Computed values

Calculations on Cu$_2$Y$_2$O$_5$ (space group No. 62) with r²SCAN+U yield a calculated least direct gap of 1.32 eV.

With hybrid DFT (HSE06), we obtain for CaY2Te4 (space group P2/m) a calculated least direct gap of 1.22 eV and a calculated band gap with spin-orbit coupling of 0.91 eV.

Calculations on NaIr(SO4)2 (space group C2/m) with r²SCAN+rVV10 yield a bulk modulus of 54 GPa.

With hybrid DFT (HSE06), we obtain for wurtzite-derived Mg$_2$SbN$_3$ a calculated least direct gap of 2.70 eV and a calculated band gap with spin-orbit coupling of 2.70 eV.

Calculations on AlNb$_4$C$_2$ (space group No. 63) with DFT (r2SCAN) yield a shear modulus of 114 GPa and a Young's modulus of 291 GPa.

Calculations on Al$_3$Si$_2$P$_3$ (space group No. 160) with diffusion Monte Carlo on cohesion (with LDA's fixed nodes, against r²SCAN) yield a correction by diffusion Monte Carlo to the cohesive energy of -0.04 eV per atom.

With hybrid DFT (HSE06), we obtain for AlSiS (space group Cmcm) a calculated band gap of 1.29 eV.

Calculations on ScHf3N2 (space group P-3m1) with DFT (r2SCAN) yield a shear modulus of 76 GPa and a Young's modulus of 197 GPa.

Calculations on a (101) slab of V-phase Ni$_4$Ti$_4$Si$_7$ (nonmagnetic calculation) with DFT (r2SCAN) yield a surface energy of 1.98 J/m².

With hybrid DFT (HSE06), we obtain for CdSr$_3$S$_4$ (space group No. 47) a calculated least direct gap of 2.82 eV.

With DFT (r2SCAN), we obtain for thiospinel V$_2$CuS$_4$ a net magnetic moment of 0.43 μB per atom.

With DFT (r2SCAN), we obtain for Rh$_3$Zr$_2$Hf (space group No. 71) a formation energy of -0.91 eV per atom.

Calculations on PtPdGe (space group No. 129) with the relaxation of a second structure type (r²SCAN) yield a calculated change of the functional's gap to the half-Heusler form of 0.00 eV and a change of volume to the half-Heusler form of 3.6 %.

Experimentally, Cr (cubic, Im-3m) has a bulk modulus of 161.87 GPa (298 K). With DFT (r2SCAN), we obtain for Cr (space group Pm-3n) a bulk modulus of 275 GPa.

Calculations on Co$_2$CaGe$_2$ (space group No. 139) with DFT (r2SCAN) (remark: the magnetic order is undecided) yield a net magnetic moment of 0.00 μB per atom.

In experiments on C (diamond, Fd-3m), the surface energy is 5 J/m² (freshly cleaved, rounded value). With r²SCAN+rVV10, we obtain for the (100) surface of C (space group Fd-3m) a surface energy of 5.55 J/m².